DFT results

rev-vdW-DF2 gives SiCl2F2* → SiCl2F* + F* on the Si-terminated tetragonal WSi2(112) surface a F-Si separation at the saddle point for the dissociating bond of 1.82 Å, an abs(ν_imag) at the TS, rigid slab of 142 cm-1, a net QTAIM charge on the adsorbate in the transition state of -0.61 e and a ZPVE correction to the forward barrier height of -0.05 eV.
rev-vdW-DF2 gives the elementary step SiF2* → SiF* + F* on the Ni-terminated (100) surface of δ-Ni2Si (axes b < a < c) a F-Si separation at the saddle point for the dissociating bond of 2.15 Å, an abs(ν_imag) at the TS, rigid slab of 179 cm-1, a net QTAIM charge on the adsorbate in the transition state of -0.25 e and a ZPVE correction to the forward barrier height of -0.03 eV.
rev-vdW-DF2 gives SiHF2_ads → SiHF_ads + F_ads on silicon-terminated TaSi2(10-12) (remark: the surface itself rearranges) a F-Si separation at the saddle point for the dissociating bond of 2.10 Å, an abs(ν_imag) at the TS, rigid slab of 132 cm-1, a net QTAIM charge on the adsorbate in the transition state of -1.02 e and a ZPVE correction to the forward barrier height of -0.03 eV.
rev-vdW-DF2 gives the reaction SiCl2F* → SiCl2* + F* on Co/Si-terminated CoSi(100) a F-Si separation at the saddle point for the dissociating bond of 2.45 Å, an abs(ν_imag) at the TS, rigid slab of 49 cm-1, a net QTAIM charge on the adsorbate in the transition state of -0.57 e and a ZPVE correction to the forward barrier height of -0.02 eV.
rev-vdW-DF2 predicts that adsorbed SiF + adsorbed H → adsorbed HF + adsorbed Si over Rh(111) has a F-Si separation at the saddle point for the dissociating bond of 2.01 Å, a F-H bond length in the transition state (forming bond) of 1.12 Å, an abs(ν_imag) at the TS, rigid slab of 727 cm-1, a net QTAIM charge on the adsorbate in the transition state of 0.89 e and a ZPVE correction to the forward barrier height of -0.06 eV.
rev-vdW-DF2 predicts that scission of chemisorbed SiF into F and Si adatoms on Si-terminated Mo3Si(110) has a F-Si separation at the saddle point for the dissociating bond of 1.85 Å, an abs(ν_imag) at the TS, rigid slab of 149 cm-1, a net QTAIM charge on the adsorbate in the transition state of -0.48 e and a ZPVE correction to the forward barrier height of -0.03 eV.
rev-vdW-DF2 predicts that the reaction SiF* + H* → HF* + Si* on Si-terminated MnP-type RhSi(011) (axes b < a < c) has a F-Si separation at the saddle point for the dissociating bond of 2.00 Å, a F-H bond length in the transition state (forming bond) of 1.18 Å, an abs(ν_imag) at the TS, rigid slab of 841 cm-1, a net QTAIM charge on the adsorbate in the transition state of 0.31 e and a ZPVE correction to the forward barrier height of -0.10 eV.
rev-vdW-DF2 predicts that the elementary step *SiCl2F2 → *SiCl2F + *F on the Si/Ti-terminated (131) facet of TiSi2 (C54 structure, a < b < c) (remark: DFT didn't follow the whole path) has a F-Si separation at the saddle point for the dissociating bond of 1.66 Å, an abs(ν_imag) at the TS, rigid slab of 153 cm-1, a net QTAIM charge on the adsorbate in the transition state of -0.23 e and a ZPVE correction to the forward barrier height of -0.03 eV.